Zr3Ni2Si3 in Cmcm by DFT (r2SCAN) → ⟨q_Bader⟩(Zr) 1.44 e, ⟨q_Bader⟩(Ni) -0.78 e, ⟨q_Bader⟩(Si) -0.92 e
HfMnAs2 in P-3m1 by DFT (r2SCAN) → ⟨q_Bader⟩(Hf) 1.73 e, ⟨q_Bader⟩(Mn) 0.97 e, ⟨q_Bader⟩(As) -1.35 e
Rb2InI3 in C2/m by r²SCAN+rVV10 → ⟨q_Bader⟩(Rb) 0.82 e, ⟨q_Bader⟩(In) 0.64 e, ⟨q_Bader⟩(I) -0.76 e
La5Ni2Cu5 in C2/m by DFT (r2SCAN) → ⟨q_Bader⟩(La) 1.27 e, ⟨q_Bader⟩(Ni) -0.87 e, ⟨q_Bader⟩(Cu) -0.93 e
Sr2NiRh4As3 in P-4m2 by DFT (r2SCAN) → ⟨q_Bader⟩(Sr) 1.39 e, ⟨q_Bader⟩(Ni) 0.03 e, ⟨q_Bader⟩(Rh) -0.47 e, ⟨q_Bader⟩(As) -0.31 e
Ag5MnCl12 in C2/m by r²SCAN+rVV10 → ⟨q_Bader⟩(Ag) 0.77 e, ⟨q_Bader⟩(Mn) 1.63 e, ⟨q_Bader⟩(Cl) -0.46 e
pyroxmangite (MnSiO3) in P-1 by r²SCAN+U → ⟨q_Bader⟩(Mn) 1.57 e, ⟨q_Bader⟩(Si) 3.32 e, ⟨q_Bader⟩(O) -1.63 e
Rh2SnSb in Pmc21 by DFT (r2SCAN) → ⟨q_Bader⟩(Rh) -0.58 e, ⟨q_Bader⟩(Sn) 0.71 e, ⟨q_Bader⟩(Sb) 0.44 e
YPtGa4 in Cmcm by DFT (r2SCAN) → ⟨q_Bader⟩(Y) 1.67 e, ⟨q_Bader⟩(Pt) -1.61 e, ⟨q_Bader⟩(Ga) -0.01 e
Lu2WO6 in P212121 by DFT (r2SCAN) → ⟨q_Bader⟩(Lu) 2.26 e, ⟨q_Bader⟩(W) 3.14 e, ⟨q_Bader⟩(O) -1.28 e
Mo2Fe in I4/mcm by DFT (r2SCAN) → ⟨q_Bader⟩(Mo) 0.29 e, ⟨q_Bader⟩(Fe) -0.58 e
TlFeTiS3 in P-1 by DFT (r2SCAN) → ⟨q_Bader⟩(Tl) 0.67 e, ⟨q_Bader⟩(Fe) 0.79 e, ⟨q_Bader⟩(Ti) 1.75 e, ⟨q_Bader⟩(S) -1.07 e
NbO(PO4) in Pnma by DFT (r2SCAN) → ⟨q_Bader⟩(Nb) 2.96 e, ⟨q_Bader⟩(P) 3.91 e, ⟨q_Bader⟩(O) -1.37 e
Sm2SiO4Se in Pbcm by DFT (r2SCAN) → ⟨q_Bader⟩(Sm) 2.17 e, ⟨q_Bader⟩(Si) 3.30 e, ⟨q_Bader⟩(O) -1.59 e, ⟨q_Bader⟩(Se) -1.27 e
NbNi2Pd in Pmmn by DFT (r2SCAN) → ⟨q_Bader⟩(Nb) 1.35 e, ⟨q_Bader⟩(Ni) -0.32 e, ⟨q_Bader⟩(Pd) -0.71 e
ScHfAl in I4mm by DFT (r2SCAN) → ⟨q_Bader⟩(Sc) 1.23 e, ⟨q_Bader⟩(Hf) -0.13 e, ⟨q_Bader⟩(Al) -1.10 e
LaIrIn2 in Cmcm by DFT (r2SCAN) → ⟨q_Bader⟩(La) 1.44 e, ⟨q_Bader⟩(Ir) -1.58 e, ⟨q_Bader⟩(In) 0.07 e
Ce2NiIr in P21/m by DFT (r2SCAN) → ⟨q_Bader⟩(Ce) 1.27 e, ⟨q_Bader⟩(Ni) -0.90 e, ⟨q_Bader⟩(Ir) -1.64 e
K3P6N11 in P4132 by DFT (r2SCAN) → ⟨q_Bader⟩(K) 0.87 e, ⟨q_Bader⟩(P) 3.63 e, ⟨q_Bader⟩(N) -2.22 e
Ce2O3 in P-3m1 by r²SCAN+U → ⟨q_Bader⟩(Ce) 2.08 e, ⟨q_Bader⟩(O) -1.38 e
Mn3CoIr12 in P4/mmm by DFT (r2SCAN) → ⟨q_Bader⟩(Mn) 1.03 e, ⟨q_Bader⟩(Co) 0.61 e, ⟨q_Bader⟩(Ir) -0.31 e
Mn2FePd5 in I4/mmm by DFT (r2SCAN) → ⟨q_Bader⟩(Mn) 0.89 e, ⟨q_Bader⟩(Fe) 0.58 e, ⟨q_Bader⟩(Pd) -0.47 e
CdBi2 in C2/m by r²SCAN+rVV10 → ⟨q_Bader⟩(Cd) 0.13 e, ⟨q_Bader⟩(Bi) -0.07 e
LaCuGeN in P4/nmm by DFT (r2SCAN) → ⟨q_Bader⟩(La) 1.77 e, ⟨q_Bader⟩(Cu) -0.11 e, ⟨q_Bader⟩(Ge) 0.05 e, ⟨q_Bader⟩(N) -1.71 e
C13H11CoNO6 in P-1 by r²SCAN+rVV10 → ⟨q_Bader⟩(N) -1.36 e, ⟨q_Bader⟩(H) 0.29 e, ⟨q_Bader⟩(Co) 1.40 e, ⟨q_Bader⟩(C) 0.33 e, ⟨q_Bader⟩(O) -1.26 e
PbInSbBr6 in P-31c by r²SCAN+rVV10 → ⟨q_Bader⟩(Pb) 1.21 e, ⟨q_Bader⟩(In) 0.79 e, ⟨q_Bader⟩(Sb) 1.42 e, ⟨q_Bader⟩(Br) -0.57 e
PbIn2ThBr8 in P2/m by r²SCAN+rVV10 → ⟨q_Bader⟩(Pb) 1.22 e, ⟨q_Bader⟩(In) 0.76 e, ⟨q_Bader⟩(Th) 2.44 e, ⟨q_Bader⟩(Br) -0.65 e
SrTiSiO5 in C2/c by DFT (r2SCAN) → ⟨q_Bader⟩(Sr) 1.65 e, ⟨q_Bader⟩(Ti) 2.39 e, ⟨q_Bader⟩(Si) 3.31 e, ⟨q_Bader⟩(O) -1.47 e
Rb3AuHCl in P21/m by r²SCAN+rVV10 → ⟨q_Bader⟩(Rb) 0.80 e, ⟨q_Bader⟩(Au) -0.80 e, ⟨q_Bader⟩(H) -0.76 e, ⟨q_Bader⟩(Cl) -0.85 e
Rh3Zn2Al in Cmmm by DFT (r2SCAN) → ⟨q_Bader⟩(Rh) -0.99 e, ⟨q_Bader⟩(Zn) 0.46 e, ⟨q_Bader⟩(Al) 2.06 e
TiNbFeCo in F-43m by DFT (r2SCAN) → ⟨q_Bader⟩(Ti) 1.32 e, ⟨q_Bader⟩(Nb) 0.77 e, ⟨q_Bader⟩(Fe) -1.05 e, ⟨q_Bader⟩(Co) -1.04 e
La3MgRh8 in R3m by DFT (r2SCAN) → ⟨q_Bader⟩(La) 1.39 e, ⟨q_Bader⟩(Mg) 1.58 e, ⟨q_Bader⟩(Rh) -0.72 e